Calculated properties

Formula & Space group & System & Theory & Remark & Result \\
\hline
bare Ta(110) & - & surface Ta atom (bonded to 10 Ta, and to Si of the adsorbate; level with the adsorbate-free surface's top heavy atom) beside the adsorbed product of the step SiHMe3 → SiMe3* + H*, coverage 0.81 per nm² & r²SCAN on r²SCAN+rVV10 geometries & the product may have lower forms & Bader charge of Ta (ground state) 0.09 e; Bader charge of Ta (with the core hole, counting its charge) -0.66 e \\
Pd2Si & P-62m & interstitial Ta & r2SCAN & - & Bader charge of Ta 1.32 e; magnetic moment of Ta 0 μB; relaxation volume 21.0 Å³; shortest Ta-Pd distance 2.51 Å; shortest Ta-Si distance 2.58 Å \\
(0001) face of beta-Si$_{3}$N$_{4}$ bearing 6.0 OH and 6.0 NH species per square nanometre & - & Ta atom (bonded to 5 Cl, and to O of the surface) of intact adsorbed TaCl5, coverage 0.67 × 10¹⁴ cm⁻² & r²SCAN on r²SCAN+rVV10 geometries & the surface is metastable, as it has a lower form; a bond of the surface opens & Bader charge of Ta (ground state) 2.63 e \\
niobium disilicide & P6$_{2}$22 & one added atom of tantalum, occupying a Nb site after displacing its Nb atom & r2SCAN & - & Bader charge of Ta 0.87 e; magnetic moment of Ta 0 μB; relaxation volume 22.5 Å³; shortest Ta-Si distance 2.57 Å; shortest Ta-Nb distance 2.59 Å \\
rhodium silicide & Pnma & vacancy-assisted tantalum migration, Rh-site species + V_Rh pair, cell setting with b < a < c & r2SCAN & - & Bader charge of Ta (in the lowest state) 1.28 e; magnetic moment of Ta (in the lowest state) 0 μB; relaxation volume (in the lowest state) 0.7 Å³; shortest Ta-Si distance (in the lowest state) 2.54 Å; shortest Ta-Rh distance (in the lowest state) 2.67 Å \\
tantalum interstitial in amorphous Ru$_{50}$Ti$_{50}$ & - & largest-void insertion with ionic relaxation, mean of the per-site values & r2SCAN & a learned potential made the glass & Bader charge of Ta (at the easiest hop's saddle) 0.53 e; Bader volume of Ta (at the easiest hop's saddle) 17.1 Å³; magnetic moment of Ta (at the easiest hop's saddle) 0 μB; distance from Ta to its nearest atom (at the easiest hop's saddle) 2.48 Å \\
monoclinic hafnium oxide & - & Ta$_{\mathrm{Hf}}$-H$_{\mathrm{i}}$, charge 0, atom: Ta with 1 H at 1.73 Å and 7 O at 1.97 to 2.29 Å, part of the defect & r2SCAN & - & Bader charge of Ta (ground state) 2.76 e \\